When monolayer α-In2Se3 (octahedral In down) on 1T-TaSe2 is calculated with r2SCAN+rVV10, the work of adhesion W_adh for rigid separation is 0.276 J/m², the height of the monolayer above the substrate surface is 3.37 Å, the contact work function is 4.83 eV and the VL shift on addition of the two-dimensional layer is -0.856 eV.

We ran HSE06+SOC on the In₀.₁₈₇₅Al₀.₁₂₅Ga₀.₆₈₇₅As/Al₀.₇₅Ga₀.₂₅As₀.₈₁₂₅Sb₀.₁₈₇₅ heterojunction, strained to GaAs (001) and found that its ΔEc (Al₀.₇₅Ga₀.₂₅As₀.₈₁₂₅Sb₀.₁₈₇₅ relative to In₀.₁₈₇₅Al₀.₁₂₅Ga₀.₆₈₇₅As) is 0.261 eV, its ΔEv (In₀.₁₈₇₅Al₀.₁₂₅Ga₀.₆₈₇₅As relative to Al₀.₇₅Ga₀.₂₅As₀.₈₁₂₅Sb₀.₁₈₇₅) is 0.0684 eV, its computed band gap Eg of In₀.₁₈₇₅Al₀.₁₂₅Ga₀.₆₈₇₅As is 1.23 eV and its computed band gap Eg of Al₀.₇₅Ga₀.₂₅As₀.₈₁₂₅Sb₀.₁₈₇₅ is 1.56 eV.